Formula; Space group; Functional; Wavenumber of the lowest-lying optical phonon at the Brillouin zone centre (negative if imaginary) [cm⁻¹]
Ba₂LaNbO₆; C2/m; LC-ωPBE; 61.07